Cd2Zn2S3Se (P3m1), +1.5% biaxial strain in the (0001) plane
functional: PET-OMAD-S (machine-learned potential)
lowest Γ-point phonon frequency excluding acoustic modes (imaginary reported as negative): 31.21 cm^-1

cubic SnTe2 (Fd-3m)
functional: DFT-LDA
ΔEf: -0.09 eV per atom

rhombohedral SrMgSe2 (R-3m), +1.5% biaxial strain in the (0001) plane, other dimensions held
functional: PBEsol+D3
remark: without LO-TO splitting
highest Γ-point phonon frequency: 254 cm^-1

monoclinic MgSnGe2O7 (C2), on the lattice of CdSnGe2O7
functional: r²SCAN
computed minimum direct band gap: 2.967 eV